gaseous BF, name: boron monofluoride by binary-encounter-Bethe (BEB) theory on G0W0 levels//ωB97X-D3(BJ) (remark: not checked against measurements) -> total electron-impact ionization cross section at 12 eV 0.0985 Å², total electron-impact ionization cross section at 15 eV 0.425 Å², total electron-impact ionization cross section at 20 eV 0.900 Å², total electron-impact ionization cross section at 30 eV 1.79 Å², total electron-impact ionization cross section at 50 eV 2.60 Å², total electron-impact ionization cross section at 70 eV 2.86 Å²